Computed values

BaAg(CO3)2 (C2/c) by r2SCAN shifted to the HSE06 gap => absorption coefficient at 589 nm from direct transitions 16 per μm
Mn3VSe4 (Cmm2) by r2SCAN+rVV10 => average atomic basin volume of manganese from Bader analysis 14.7 Å³, average atomic basin volume of vanadium from Bader analysis 12.4 Å³, average atomic basin volume of selenium from Bader analysis 35.0 Å³